Simulation summary

amorphous In2O3, O atom (neighbours In at 2.14 Å (which has 5 O), In at 2.16 Å (5 O), In at 2.18 Å (6 O), In at 2.24 Å (5 O)), defect-free, quenched sample 1, 1 eV broadening, energy scale calibrated to ZnO's measured peak
functional: r2SCAN with half a core hole
remark: such values missed their lab check; a learned potential made the glass
onset energy of the oxygen K-edge NEXAFS spectrum at the 0.25 Mb level: 531.63 eV
center of gravity of the O K-edge absorption from 528 to 548 eV: 538.32 eV
O K-edge NEXAFS peak position (1st of 4): 533.7 eV
energy of the 2nd of 4 maxima in the oxygen K-edge X-ray absorption spectrum: 536.6 eV
O K-edge photoabsorption peak location (no. 3 of 4): 543.2 eV
O K-edge NEXAFS peak position (4th of 4): 546.1 eV

glassy InGaZnO₄, O atom (neighbours Zn at 1.94 Å (which has 4 O), Zn at 1.95 Å (4 O), In at 2.11 Å (5 O), Zn at 2.33 Å (5 O)), defect-free, quenched sample 1, 1 eV broadening, energy scale calibrated to ZnO's measured peak
functional: r2SCAN with half a core hole
remark: such values missed their lab check; a learned potential made the glass
onset energy of the oxygen K-edge NEXAFS spectrum at the 0.25 Mb level: 531.70 eV
center of gravity of the O K-edge absorption from 528 to 548 eV: 538.44 eV
O K-edge NEXAFS peak position (1st of 3): 535.0 eV
energy of the 2nd of 3 maxima in the oxygen K-edge X-ray absorption spectrum: 542.5 eV
O K-edge photoabsorption peak location (no. 3 of 3): 545.8 eV

amorphous multicomponent oxide with In, Ga and Zn cations in a mole ratio of 3:1:1, O atom (neighbours Zn at 1.99 Å (which has 4 O), In at 2.14 Å (6 O), In at 2.23 Å (6 O), In at 2.35 Å (6 O)), defect-free, quenched sample 2, 1 eV broadening, energy scale calibrated to ZnO's measured peak
functional: r2SCAN with a full core hole
remark: such values missed their lab check; a learned potential made the glass
onset energy of the oxygen K-edge NEXAFS spectrum at the 0.25 Mb level: 531.74 eV
center of gravity of the O K-edge absorption from 528 to 548 eV: 538.21 eV
O K-edge NEXAFS peak position (1st of 3): 533.4 eV
energy of the 2nd of 3 maxima in the oxygen K-edge X-ray absorption spectrum: 537.2 eV
O K-edge photoabsorption peak location (no. 3 of 3): 539.7 eV

amorphous In-Ga-Zn oxide (In:Ga:Zn = 2:1:1), O atom (neighbours Zn at 1.94 Å (which has 4 O), In at 2.07 Å (5 O), In at 2.19 Å (6 O), Ga at 2.32 Å (5 O)), defect-free, quenched sample 1, 1 eV broadening, energy scale calibrated to ZnO's measured peak
functional: r2SCAN with a full core hole
remark: such values missed their lab check; a learned potential made the glass
onset energy of the oxygen K-edge NEXAFS spectrum at the 0.25 Mb level: 531.70 eV
center of gravity of the O K-edge absorption from 528 to 548 eV: 538.40 eV
O K-edge NEXAFS peak position (1st of 4): 533.8 eV
energy of the 2nd of 4 maxima in the oxygen K-edge X-ray absorption spectrum: 536.1 eV
O K-edge photoabsorption peak location (no. 3 of 4): 537.9 eV
O K-edge NEXAFS peak position (4th of 4): 540.6 eV

amorphous multicomponent oxide with In, Ga and Zn cations in a mole ratio of 4:2:3, O atom (neighbours Ga at 1.90 Å (which has 3 O), In at 2.07 Å (5 O), In at 2.33 Å (6 O), In at 2.40 Å (5 O); 2.42 Å from the defect) at an O vacancy (charge 0; the missing O was bonded to 2 In and 1 Ga; nearest metals Ga at 1.6 Å, In at 1.8 Å, In at 1.9 Å, In at 3.1 Å and Ga at 3.3 Å), 1 eV broadening, energy scale calibrated to ZnO's measured peak
functional: r2SCAN with a full core hole
remark: such values missed their lab check; a learned potential made the glass
onset energy of the oxygen K-edge NEXAFS spectrum at the 0.25 Mb level: 531.63 eV
center of gravity of the O K-edge absorption from 528 to 548 eV: 538.29 eV
O K-edge NEXAFS peak position (1st of 3): 533.1 eV
energy of the 2nd of 3 maxima in the oxygen K-edge X-ray absorption spectrum: 536.5 eV
O K-edge photoabsorption peak location (no. 3 of 3): 544.2 eV

amorphous In-Ga-Zn oxide (In:Ga:Zn = 2:1:2), O atom (neighbours Ga at 1.84 Å (which has 4 O), Zn at 2.09 Å (4 O), In at 2.23 Å (6 O), In at 2.30 Å (6 O)), defect-free, quenched sample 4, 1 eV broadening, energy scale calibrated to ZnO's measured peak
functional: r2SCAN with a full core hole
remark: such values missed their lab check; a learned potential made the glass
onset energy of the oxygen K-edge NEXAFS spectrum at the 0.25 Mb level: 531.96 eV
center of gravity of the O K-edge absorption from 528 to 548 eV: 538.68 eV
O K-edge NEXAFS peak position (1st of 4): 534.0 eV
energy of the 2nd of 4 maxima in the oxygen K-edge X-ray absorption spectrum: 537.9 eV
O K-edge photoabsorption peak location (no. 3 of 4): 541.2 eV
O K-edge NEXAFS peak position (4th of 4): 546.1 eV

glassy Ga₂O₃, O atom (neighbours Ga at 1.95 Å (which has 3 O), Ga at 1.97 Å (5 O), Ga at 2.00 Å (4 O), Ga at 2.10 Å (5 O); 2.22 Å from the defect) at an O vacancy (charge 0; the missing O was bonded to 3 Ga; nearest metals Ga at 1.6 Å, Ga at 1.6 Å, Ga at 1.9 Å, Ga at 3.4 Å and Ga at 3.5 Å), 1 eV broadening, energy scale calibrated to ZnO's measured peak
functional: r2SCAN with half a core hole
remark: such values missed their lab check; a learned potential made the glass
onset energy of the oxygen K-edge NEXAFS spectrum at the 0.25 Mb level: 531.99 eV
center of gravity of the O K-edge absorption from 528 to 548 eV: 539.21 eV
O K-edge NEXAFS peak position (1st of 5): 532.6 eV
energy of the 2nd of 5 maxima in the oxygen K-edge X-ray absorption spectrum: 534.5 eV
O K-edge photoabsorption peak location (no. 3 of 5): 536.1 eV
O K-edge NEXAFS peak position (4th of 5): 539.8 eV

amorphous multicomponent oxide with In, Ga and Zn cations in a mole ratio of 1:1:4, mean spectrum of 32 random O atoms, defect-free, 1 eV broadening, energy scale calibrated to ZnO's measured peak
functional: r2SCAN with a full core hole
remark: such values missed their lab check; a learned potential made the glass
onset energy of the oxygen K-edge NEXAFS spectrum at the 0.25 Mb level: 532.02 eV
center of gravity of the O K-edge absorption from 528 to 548 eV: 538.55 eV
E_peak of the O K-edge absorption (single peak): 534.8 eV

amorphous multicomponent oxide with In, Ga and Zn cations in a mole ratio of 1:1:2, O atom (neighbours Ga at 1.84 Å (which has 5 O), Zn at 1.91 Å (4 O), Zn at 1.97 Å (4 O)), defect-free, quenched sample 3, 1 eV broadening, energy scale calibrated to ZnO's measured peak
functional: r2SCAN with half a core hole
remark: such values missed their lab check; a learned potential made the glass
onset energy of the oxygen K-edge NEXAFS spectrum at the 0.25 Mb level: 532.11 eV
center of gravity of the O K-edge absorption from 528 to 548 eV: 539.03 eV
O K-edge NEXAFS peak position (1st of 4): 534.1 eV
energy of the 2nd of 4 maxima in the oxygen K-edge X-ray absorption spectrum: 536.9 eV
O K-edge photoabsorption peak location (no. 3 of 4): 541.0 eV
O K-edge NEXAFS peak position (4th of 4): 545.7 eV

amorphous multicomponent oxide with In, Ga and Zn cations in a mole ratio of 1:2:1, O atom (neighbours Ga at 1.82 Å (which has 4 O), In at 2.06 Å (4 O), In at 2.24 Å (5 O); 3.21 Å from the defect) at an O vacancy (charge +2; the missing O was bonded to 2 Ga and 1 Zn; nearest metals Zn at 2.1 Å, Ga at 2.7 Å, Ga at 2.9 Å, Ga at 3.3 Å and Ga at 3.3 Å), 1 eV broadening, energy scale calibrated to ZnO's measured peak
functional: r2SCAN with a full core hole
remark: such values missed their lab check; a learned potential made the glass; includes a lasting rearrangement of the glass
onset energy of the oxygen K-edge NEXAFS spectrum at the 0.25 Mb level: 531.59 eV
center of gravity of the O K-edge absorption from 528 to 548 eV: 538.51 eV
O K-edge NEXAFS peak position (1st of 4): 532.8 eV
energy of the 2nd of 4 maxima in the oxygen K-edge X-ray absorption spectrum: 535.5 eV
O K-edge photoabsorption peak location (no. 3 of 4): 537.2 eV
O K-edge NEXAFS peak position (4th of 4): 546.1 eV

amorphous In-Ga-Zn oxide (In:Ga:Zn = 10:1:1), O atom (neighbours In at 2.10 Å (which has 6 O), In at 2.17 Å (7 O), In at 2.26 Å (6 O), In at 2.58 Å (6 O)), defect-free, quenched sample 2, 1 eV broadening, energy scale calibrated to ZnO's measured peak
functional: LAK with a full core hole on r2SCAN geometries
remark: such values missed their lab check; a learned potential made the glass
onset energy of the oxygen K-edge NEXAFS spectrum at the 0.25 Mb level: 531.32 eV
center of gravity of the O K-edge absorption from 528 to 548 eV: 537.91 eV
O K-edge NEXAFS peak position (1st of 2): 533.1 eV
energy of the 2nd of 2 maxima in the oxygen K-edge X-ray absorption spectrum: 537.0 eV

amorphous InZnO_x (In/Zn = 1/3), O atom (neighbours Zn at 1.98 Å (which has 4 O), In at 2.12 Å (5 O), In at 2.13 Å (5 O), In at 2.31 Å (6 O)), defect-free, quenched sample 2, 1 eV broadening, energy scale calibrated to ZnO's measured peak
functional: LAK with a full core hole on r2SCAN geometries
remark: such values missed their lab check; a learned potential made the glass
onset energy of the oxygen K-edge NEXAFS spectrum at the 0.25 Mb level: 531.58 eV
center of gravity of the O K-edge absorption from 528 to 548 eV: 538.65 eV
O K-edge NEXAFS peak position (1st of 4): 533.2 eV
energy of the 2nd of 4 maxima in the oxygen K-edge X-ray absorption spectrum: 539.4 eV
O K-edge photoabsorption peak location (no. 3 of 4): 542.1 eV
O K-edge NEXAFS peak position (4th of 4): 546.1 eV